r2SCAN run on monoclinic YPd8Ag2 in C2/m finished: Fermi-level density of states = 0.61 per eV per atom
r2SCAN run on MgV2Ni9 in P4/mmm finished: principal EFG component V_zz at the Mg site = 0.10 ×10²¹ V/m², asymmetry parameter of the electric field gradient at Mg = 0.00, magnitude of C_Q(Mg) = 0.504 MHz, highest NQR transition frequency for Mg = 0.151 MHz, principal EFG component V_zz at the V site = 0.42 ×10²¹ V/m², asymmetry parameter of the electric field gradient at V = 0.00
r2SCAN run on orthorhombic Sc3GeN in Cmcm finished: Fermi-level density of states = 0.62 per eV per atom
r2SCAN run on triclinic KEu(SO4)2 in P-1 finished: volume = 14 A^3/atom
r2SCAN run on orthorhombic BaAu5Sn2 in Immm finished: average QTAIM charge of Ba = 1.38 e, average QTAIM charge of Au = -0.53 e, average QTAIM charge of Sn = 0.62 e
r2SCAN run on orthorhombic MgRu5Al6 in Immm finished: C44 = 129 GPa, C55 = 108 GPa, C66 = 111 GPa
r2SCAN run on rhombohedral Cu2MgSn3S8 in R-3m finished: bandgap pressure coefficient α_P = 64.5 meV/GPa, theoretical band gap volume deformation potential = -4.48 eV, theoretical logarithmic volume derivative of the minimum direct bandgap = -5.08 eV, bulk modulus of elasticity = 69.5 GPa
r2SCAN run on monoclinic Co4B3 in C2/c finished: formation energy per atom = -0.2 eV atom⁻¹
r2SCAN shifted to the HSE06 gap with spin–orbit coupling run on LiTl(BF4)2 in R-3 finished: RI (long-wavelength limit) = 1.49, clamped-ion dielectric permittivity ε(∞) = 2.22, optical constant n at 589 nm = 1.50, long-wavelength Δn = 0.005, birefringence value (Δn) at λ = 589 nm = 0.005, Abbe number (ν_d) = 54
r2SCAN run on hexagonal Ca2CuAuAs2 in P-6m2 finished: G-modulus = 38.5 GPa, Young's modulus = 97.4 GPa, Poisson's ratio ν = 0.27, density = 6.39 g/cm3, bulk modulus of elasticity = 63.5 GPa, universal anisotropy index A^U = 0.54
r2SCAN+U run on tetragonal MnInTaO6 in P42nm finished: in-plane electron effective mass m*_ab = 1.2 m₀, electron effective mass along c = 4.8 m₀
r2SCAN+U run on triclinic Ca2Cr3O8 in P-1 finished: volume = 12 A^3/atom